First-principles data

A15 AuV$_{3}$
functional: LDA
electronic DOS in a window of about ±0.4 eV centered on the Fermi energy: 1.444 states/eV per atom

PbZrO$_{4}$ in I4$_{1}$/a
functional: r2SCAN
cell volume per atom: 12.2 Å³ per atom

Y2Ge3N4O3 in P-421m, (100) surface, 11.7 Å film
functional: HSEsol
calculated direct gap E$_{g}$,dir: 3.295 eV

TiRh3 in Pm-3m, Lu substituting for Ti, 25% Lu
functional: r2SCAN
lattice parameter along the a axis: 3.861 Å
doped-site bond distance d$_{avg}$, averaged over the 12 nearest neighbours: 2.796 Å
per-atom volume change ΔV/V$_{0}$: 3.227 %

Ag$_{3}$AuPt$_{2}$ in P-3m1
functional: EAM (force field)
elastic tensor component C$_{44}$: 31.22 GPa
Hill-averaged Poisson ratio: 0.371
speed of sound (longitudinal, polycrystalline): 3.602 km s⁻¹
aggregate shear-wave velocity V$_{S}$: 1.632 km s⁻¹
Debye temperature from elastic constants: 217.8 K

Zr$_{3}$SiN in Cmcm, (1 0 0) surface plane, 5.1 Å film
functional: HSEsol
remark: doubtful: it includes the strain energy of another functional's geometry
γ$_{surf}$: 2.55 J/m^2

Ti$_{3}$HfC$_{2}$N$_{2}$ in R3m
functional: PBEsol
electronic DOS in a window of about ±0.2 eV centered on the Fermi energy: 0.320 states/eV per atom
G$_{VRH}$: 196.0 GPa
Young's modulus (Voigt–Reuss–Hill average): 474.4 GPa
elastic tensor component C$_{11}$: 528.0 GPa
elastic tensor component C$_{12}$: 134.7 GPa
elastic tensor component C$_{13}$: 155.8 GPa

NbFeP in Pnma, (010) surface, 7.1 Å film
functional: r2SCAN
remark: doubtful: it includes the strain energy of another functional's geometry
γ$_{surf}$: 2.72 J/m^2

CoNaK$_{2}$N$_{6}$O$_{12}$ in Fm-3, neutral Co on the N site (CoN), 44-atom cell
functional: HSE06
mean outward relaxation of the nearest neighbours around the defect: 0.365 Å
maximum atomic displacement in the host lattice: 0.368 Å

KNa2BO3 in Pmmn, Sr substituting for Na, 1 in 8
functional: r2SCAN
lattice parameter along the a axis: 5.627 Å
b: 6.293 Å
length of lattice vector c: 5.647 Å
doped-site bond distance d$_{avg}$, averaged over the 5 nearest neighbours: 2.464 Å
per-atom volume change ΔV/V$_{0}$: 7.888 %

V3Mo5N8 in P2/m, neutral N vacancy (site 3 of 4), 32-atom cell
functional: PBEsol
electronic DOS in a window of about ±0.4 eV centered on the Fermi energy: 0.436 states/eV per atom

Cd$_{7}$MgSe$_{4}$Te$_{4}$ in P3m1, far pair
functional: r2SCAN
calculated largest energy gap near the Fermi level: 0.829 eV
calculated HOMO-LUMO energy gap ΔE$_{HL}$: 0.829 eV

Ge$_{3}$Si$_{5}$C$_{6}$ in Cm, neutral Si on the Ge site (SiGe) (next to 2 C), 42-atom cell
functional: HSE06
electronic DOS in a window of about ±0.4 eV centered on the Fermi energy: 0.099 states/eV per atom

Ag$_{2}$Au$_{5}$ in C2/c
functional: rev-vdW-DF2
calculated band gap: 0.00 eV

AlIn$_{2}$Sc$_{5}$N$_{8}$ in P2/m, neutral H interstitial ($\mathrm{H_{i}}$), 32-atom cell, from the pure elements
functional: HSE06
remark: doubtful: it includes the strain energy of another functional's geometry
formation enthalpy: 1.68 eV

Ni$_{5}$Pt$_{4}$Fe$_{2}$ in C2/m, neutral Ni monovacancy (VNi) (next to 3 Fe, 5 Ni and 4 Pt), 33-atom cell
functional: r2SCAN
electronic DOS in a window of about ±0.4 eV centered on the Fermi energy: 0.792 states/eV per atom
spin polarisation in the vicinity of the Fermi level: -54.03 %
cell spin magnetic moment: 33.84 μ_B
largest on-site spin moment: 3.357 μ_B